compound & symmetry & case & theory & calculated E_g^dir [eV] \\
\hline
Mg2CdSe3(0 1 0) surface & Cc, no. 9 & 6.3 Å film & DFT-HSE06 & 3.197 \\
Sr2Zr3O8 & C2/m & (110) surface, 11.2 Å film & DFT-r2SCAN & 4.404 \\
BaSr4O5 & C2/m & - & r²SCAN+D4 & 3.442 \\
La2OS2 & - & (010) film, about 8 Å thick (on the ordered crystal's own axes), with Te for the outermost S & HISS & 1.559 \\
Cd2HgO3 & R-3m & (11-20) surface, 5.1 Å film & DFT-HSE06 & 1.915 \\
PdTl2F6(10-11) surface & P-3m1, no. 164 & 10.4 Å film & r²SCAN+SOC & 2.027 \\
BaSrPBr(11-20) surface & R3m, no. 160 & 6.8 Å film & DFT-HSE06 & 1.286 \\
NaHClBr(0 1 0) surface & Cm, no. 8 & 4.4 Å film & DFT-HSE06 & 5.889 \\
InSbSe & Pm, no. 6 & - & HSE06+D3 & 1.716 \\
Zr2Sn3S7Se3 & Cm, no. 8 & freestanding sheet, 2 layers & HISS & 2.121 \\
Cd5S3Se2(1 0 0) surface & Immm, no. 71 & 7.7 Å film & DFT-HSE06 & 1.030 \\
Hf3Ti2S10 & C2/m, no. 12 & freestanding sheet, 1 layer & HISS & 1.780 \\